orthorhombic ScMgNaTeSe2 in Imm2 / r²SCAN / E_form: -1.49 eV atom⁻¹
(0001) rhombohedral Tl2O surface in R-3m / r2SCAN+rVV10 / surface energy γ: 0.19 J m-2